Simulation summary

According to r2SCAN, tetragonal NbMoCH (space group I4̄m2) has a density of 8.29 g/cm³, a cohesive energy of 5.80 eV/atom and a states at Fermi level of 0.336 per eV per atom.
At the r2SCAN level, tetragonal GeLi₂NiO₄ (space group P4₁22) shows a formation energy of -1.89 eV/atom.